compound; system; theory; mass density [g/cm^3]; lattice parameter (unique axis) [Å]
solid Al2(C7H16NO)2(tBu)4 (C7H16NO has SMILES CC(C)(C)NCCC[O-]); molecular crystal, space group C2/c, 4 formula units per primitive cell, hypothetical packing copied from the Ga analogue, an ordered model of a disordered crystal; rev-vdW-DF2; 1.055; 11.054
solid Ti(hmds)2(NMe2)Cl; molecular crystal, space group P21/c, Z = 8 in the primitive cell, hypothetical structure based on the Zr analogue; rev-vdW-DF2; 1.194; 28.953
solid Y(C13H28N3)3 (C13H28N3 has SMILES CC(C)N=C([N-]C(C)C)N(C(C)C)C(C)C); molecular crystal, space group P21/c, Z = 4 in the primitive cell, hypothetical structure based on the Ce analogue; rev-vdW-DF2; 1.135; 19.643
solid Zr(C15H28N3)(NMe2)3 (C15H28N3 has SMILES CN(C)C(=NC1CCCCC1)[N-]C1CCCCC1); molecular crystal, space group P21/c, Z = 4 in the primitive cell, hypothetical structure based on the Ti analogue; rev-vdW-DF2; 1.260; 11.127